[HSE06 on r2SCAN+rVV10 geometries] substrate-free Hf0.5Zr0.5O2 film with a thickness of 6 cation layers, cut parallel to the (011) plane of the polar Pca21 crystal, P ∥ c, alternating Hf/Zr planes, 1 × (OH⁻ on the P+ face, H⁺ on the P− face) adsorbed per 37 Å² (remark: this method missed its lab check; sensitive to the arrangement of H; the k-mesh can miss a band edge): bulk-referenced ionization potential of the positively polarized surface = 8.11 eV, ionisation energy I from bulk Ev at the surface with negative bound charge = 6.86 eV
[one-shot HSE06 on r2SCAN+rVV10 orbitals and geometries] a free-standing (112) film of 8 cation layers cut from tetragonal (P42/nmc) HfO2, indexed on a 3.6 × 3.6 × 5.2 Å cell, with 3 HF taken up on each face per 36 Å² cell (remark: not checked against measurements; it may have no barrier to the lower form; sensitive to the arrangement of H; only metastable; the k-mesh can miss a band edge): ionization energy averaged over both surfaces = 8.55 eV, mean of the top- and bottom-surface EAs = 2.05 eV, calculated E_gap (counting any surface states) = 6.5 eV
[one-shot HSE06 on r2SCAN+rVV10 orbitals and geometries] substrate-free ZrO2 film with a thickness of 6 cation layers, cut parallel to the (100) plane of the polar Pca21 crystal, polar axis along c, 2 H2O adsorbed on each surface per 26 Å² cell (remark: not checked against measurements; sensitive to the arrangement of H; the k-mesh can miss a band edge): ionization energy averaged over both surfaces = 7.16 eV, mean of the top- and bottom-surface EAs = 1.38 eV, calculated E_gap (counting any surface states) = 5.8 eV
[r2SCAN+rVV10] unsupported MgO(110) film (NaCl structure, Fm-3m, 3 cation layers), without adsorbed species (remark: the same calculation in HSE06 missed its lab check; the k-mesh can miss a band edge): ionisation energy from the bulk band edge (mean of both faces) = 4.91 eV
[one-shot HSE06 on r2SCAN+rVV10 orbitals and geometries] freestanding anatase-phase (I41/amd) TiO2 nanosheet with (110) faces and 10 cation layers, without adsorbed species (remark: not checked against measurements; the k-mesh can miss a band edge): ionization energy averaged over both surfaces = 7.98 eV